rhombohedral BiAlO3 in R3c, gap: HSE06, wavelength: 589, thickness: 500 | r²SCAN+D4 | calculated Kane energy of the transition across the least direct gap: 3.26 eV